Simulation summary

With r2SCAN + spin-orbit coupling, we obtain for SnVF4 [C2/c] an orbital contribution to the V magnetic moment with spins oriented along [1 0 0.51] of -0.031 μB.

With r2SCAN with HSE06 band edges, we obtain for a tin dopant on a bismuth site (Sn_Bi) in rhombohedral Ba2BiSbO6 a classical barrier for nonradiative hole capture in charge state -1 of 0.38 eV.

With r2SCAN+U+rVV10, we obtain for Co2MnO6 [C2/m] an in-plane electron effective mass of 3.3 m_0, an electron density-of-states effective mass of 2.4 m_0, an effective conduction band density of states (300 K) of 9.4e+19 per cm³, a ΔE to next CB (same spin) of 0.25 eV, an energy of the opposite-spin conduction band minimum above the CBM of 0.13 eV and a mh of 2.3 m_0.

Calculations on PdAuIn2 [P-3m1] with DFT-r2SCAN yield a magnitude of CQ(Au) of 437 MHz and a highest pure quadrupole resonance frequency of gold of 219 MHz.

With DFT-r2SCAN, we obtain for an Al0.9Ge0.1O1.55/SiGe3 gate stack (remark: a learned potential made the glass; this method failed its lab check) a ρ (insulator) of 3.108 g/cc and an ε_inf (insulator) of 2.696.

With r2SCAN + spin-orbit coupling, we obtain for conduction electrons in Sb2SiTe4 [R-3m, No. 166] (remark: The undoped crystal's own electrons and holes change the coefficient by 10 μV/K or more up to 10¹⁹ per cm³ at 300 K, up to 10²⁰ at 600 K and up to 10²⁰ at 900 K, and the second set's often at heavier doping and lower temperature too. Those values, of which some even have their sign reversed, hang on the gap, and on giving electrons and holes the same relaxation time. r2SCAN usually makes a gap too narrow. HSE06 gives these bands a gap of 0.13 eV) a Seebeck coefficient (1e+19 cm⁻³ doping, 600 K) of -23 μV/K.

Calculations on YAuAl4Ge2 [R-3m, No. 166] with DFT-r2SCAN yield a main component Vzz of the EFG tensor at Au of 7.72 ×10²¹ V/m², an asymmetry parameter of the electric field gradient at Au of 0.00, a magnitude of CQ(Au) of 102 MHz and a highest pure quadrupole resonance frequency of gold of 51.1 MHz.

With DFT-r2SCAN, we obtain for HgCd(SCN)4 [I-4, No. 82] a main component Vzz of the EFG tensor at Hg of 12.7 ×10²¹ V/m², an asymmetry parameter of the electric field gradient at Hg of 0.00, a magnitude of CQ(Hg) of 119 MHz and a highest pure quadrupole resonance frequency of mercury of 59.4 MHz.

With HSE06 + spin-orbit coupling, we obtain for FeRuTe4 [P2/m, No. 10] a 600 K conductivity-to-relaxation-time ratio (undoped) of 0.00077 ×10¹⁸ per Ω m s and a 900 K conductivity-to-relaxation-time ratio (undoped) of 0.033 ×10¹⁸ per Ω m s.

Calculations on MgAuZn [Cmcm, No. 63] with DFT-r2SCAN yield a lowest plasmon frequency of 10.11 eV.

With DFT-r2SCAN, we obtain for Ba5Au2Sb [I4/mcm, No. 140] a density of states at the Fermi level of 0.45 per eV per atom and a Sommerfeld parameter γ from the bare DOS at EF of 8.48 mJ/(mol K²).

With DFT-r2SCAN, we obtain for Sc2Au2Al [P4/mbm, No. 127] a main component Vzz of the EFG tensor at Au of 19.9 ×10²¹ V/m² and an asymmetry parameter of the electric field gradient at Au of 0.55.

Calculations on MoPt12Al3 [P4/mmm, No. 123] with DFT-r2SCAN yield a main component Vzz of the EFG tensor at Mo of 0.69 ×10²¹ V/m², a magnitude of CQ(Mo) of 0.368 MHz and a highest pure quadrupole resonance frequency of molybdenum of 0.110 MHz.

With r2SCAN + spin-orbit coupling, we obtain for SrIrIn4 [Pmma] (remark: The undoped crystal's own electrons and holes change the coefficient by 10 μV/K or more up to 10²¹ per cm³ at 300 K, up to 10²¹ at 600 K and up to 10²¹ at 900 K, and the second set's often at heavier doping and lower temperature too. Those values hang on the overlap, and on giving electrons and holes the same relaxation time) an intrinsic thermopower at room temperature of 2 μV/K, an intrinsic thermopower at 600 K of 5 μV/K and an intrinsic thermopower at 900 K of 7 μV/K.

Calculations on Sn5TeS4 [C2/m] with r2SCAN + spin-orbit coupling (remark: The undoped crystal's own electrons and holes change the coefficient by 10 μV/K or more up to 10¹⁹ per cm³ at 300 K, up to 10¹⁹ at 600 K and up to 10²⁰ at 900 K, and the second set's often at heavier doping and lower temperature too. Those values hang on the gap, and on giving electrons and holes the same relaxation time. r2SCAN can close a real gap. HSE06 gives these bands no gap) yield an undoped thermopower at 600 K with ∇T along the direction of best electrical conduction of -5 μV/K and an undoped thermopower at 900 K with ∇T along the direction of best electrical conduction of 10 μV/K.

Calculations on a magnesium dopant on an indium site (Mg_In) in double perovskite Ba2InNbO6 (at the chemical potential limit most favorable to the defect) with r2SCAN with HSE06 band edges yield a defect formation energy at mid-gap of -0.52 eV.

Calculations on Hf2ZrFe [Cmcm, No. 63] with r2SCAN + spin-orbit coupling yield a zirconium orbital moment m_orb for S ∥ a of 0.006 μB and an orbital contribution to the Hf magnetic moment with spins oriented along the c axis of -0.028 μB.

Calculations on a Ti0.9Sc0.1O1.95/4H-SiC gate stack with DFT-r2SCAN (remark: a learned potential made the glass) yield a ρ (insulator) of 3.324 g/cc and an ε_inf (insulator) of 4.482.

Calculations on a Nb (110)/LiAlO2 (100) stack with r2SCAN+rVV10 (remark: this method failed a lab check: a work of adhesion's change between two substrates) yield a work of separation W_sep of 1.53 J/m2, a work of adhesion Wad (at most 2γ_metal) of 1.53 J/m2 and a contact angle (CA) of 112 °.

Calculations on Rb4AuHCl2 [P2/m] with r2SCAN+rVV10 yield a main component Vzz of the EFG tensor at Au of 1.55 ×10²¹ V/m², an asymmetry parameter of the electric field gradient at Au of 0.38, a magnitude of CQ(Au) of 20.5 MHz and a highest pure quadrupole resonance frequency of gold of 10.5 MHz.

With r2SCAN + spin-orbit coupling, we obtain for NiRh4 [Immm] a nickel orbital moment m_orb for S ∥ a of 0.053 μB.

Calculations on a Ti0.7Ca0.3O1.7/4H-SiC gate stack with r2SCAN with hybrid band edges (remark: a learned potential made the glass; this method failed a lab check: barrier for electrons) yield a band offset CBM(Ti0.7Ca0.3O1.7) − CBM(4H-SiC) of -0.352 eV.

With r2SCAN + spin-orbit coupling, we obtain for CrNi6Au [P4/mmm, No. 123] an orbital contribution to the Cr magnetic moment with spins oriented along the c axis of 0.002 μB and a chromium orbital moment m_orb for S ∥ a of 0.009 μB.

Calculations on Sr2Ir2In [C2/c, No. 15] with DFT-r2SCAN yield a magnitude of CQ(Ir) of 233 MHz and a highest pure quadrupole resonance frequency of iridium of 122 MHz.